First-principles data

We ran DFT-LDA on LiInOTe (space group Pmm2) ((001) in-plane biaxial strain of +1.6%, no out-of-plane cell relaxation) and found that its density of states within about 0.2 eV of the Fermi energy is 0.240 states/eV per atom and its mean Fermi speed is 4.385 10⁵ m/s.